Hf3PbC2 [P63/mmc], (0001) surface | DFT-r2SCAN | surface energy: 1.50 J/m2
Co2Th3N5 [Immm] | r2SCAN+rVV10 | shear modulus: 108 GPa | Young's modulus: 277 GPa